Simulation summary

Within r2SCAN meta-GGA, a random solid solution of GaP₁₋ₓAsₓ (x = 0.25) [P6₃mc] is found to have a mean nearest-neighbour Ga–P distance of 2.37 Å and a mean nearest-neighbour Ga–As distance of 2.43 Å.

Within r2SCAN with HSE06 band edges, Ce on Sr's site in Sr2CuO2Br [R-3m] is found to have a (2+/+) double donor level above the valence band of 1.06 eV, a (2+/+) double donor level below the conduction band of 3.12 eV, a (+/0) donor level above the valence band of 3.38 eV and a (+/0) donor level below the conduction band of 0.80 eV.

Within r2SCAN with HSE06 band edges, arsenic at the germanium position (As_Ge) in alpha-cristobalite GeO₂ [P4₁2₁2] is found to have a zero-phonon line for hole capture in charge state -1 of 3.61 eV, a lattice reorganization energy λ (h⁺ capture, initial q = -1) of 1.79 eV, a ⟨ħω⟩ (h⁺ capture, initial q = -1) of 38 meV, a Huang–Rhys factor (lower bound) for hole capture in the -1 charge state of 47.3, a classical energy barrier for hole capture by multiphonon emission at charge -1 of 0.46 eV and an emission peak energy for radiative hole capture in charge state -1 of 1.82 eV.

Within r2SCAN+rVV10 with HSE06 band edges, F on Te's site in HgCdTe2 [P-4m2] (in the growth that favours it most) (remark: further charges may be stable) is found to have a formation energy (charge +1, Fermi level at VBM) of 0.67 eV and a formation energy (charge -1, Fermi level at VBM) of 2.03 eV.

Within r2SCAN+rVV10, Sr₂S [P4/nmm] is found to have an interlayer d-spacing of the bulk of 11.94 Å and a minimum interatomic separation between neighbouring layers of 4.19 Å.

Within r2SCAN+rVV10 with HSE06 band edges, F on Te's site in MgCdTe2 [R3m] (site 3a at 0 0 0.37) is found to have a (+/−) transition level above the valence band of 1.50 eV and a (+/−) transition level below the conduction band of 0.72 eV.

A vacancy of Al next to interstitial H in rhombohedral LaAlO3 [R-3c] was studied in HSE06 hybrid DFT (remark: the host may rearrange around v_Al–H_i(+2); the host may rearrange around v_Al(+1)), where its Eb (positive means attraction) for V_Al• + Hᵢ• ⇌ (V_Al-Hᵢ)•• equals 1.79 eV.

Within r2SCAN with HSE06 band edges, chlorine at the oxygen position (Cl_O) in Y₄GeO₈ [Pnma] (4c site (0.12, 0.25, 0.78), most favorable growth conditions for this defect) is found to have an energy of defect formation with the Fermi level at the gap centre of 2.18 eV.